Compound & Symmetry & Functional & Remark & Result \\
\hline
CoGeS & P21/c & r²SCAN & - & calculated bandgap 0.2 eV \\
Ba2FeO3Br & P4/nmm & r2SCAN+U+rVV10 & - & density ρ 5.85 g/cm3; energy relative to competing phases -5 meV per atom \\
TiGe7O16 & Immm & HSE06 & - & ΔH_f -1.9 eV per atom \\
Be2Ho2SiO7 & P-421m, #113 & r²SCAN & 4f moments left out & magnetic moment 0.0 μB per atom \\
IrGaO4 & I41md, #109 & r²SCAN & - & ΔH_f -1.4 eV per atom \\
PbFeO4B & Pnma, #62 & r2SCAN+U & - & mean free path at which the normalized cumulative κ_ph reaches 0.5 at 300 K in r²SCAN+U BTE calculations 36.6 nm; r2SCAN+U BTE 4ph share of heat-carrying phonon scattering at T = 300 K 8.1 % \\
V2SnO6 (110) surface & P42/mnm, #136 & r²SCAN & - & surface energy σ 0.7 J m-2 \\
VBaTeO6 & P-31c, #163 & Boltzmann equation in r2SCAN & without scattering by spins & max-to-min anisotropy ratio of the phonon thermal conductivity at 300 K from r²SCAN BTE calculations 1.73; lowest directional κ_L at 300 K (r2SCAN) 2.61 W/mK; average κ_L at 300 K (BTE, r2SCAN) 3.87 W/mK \\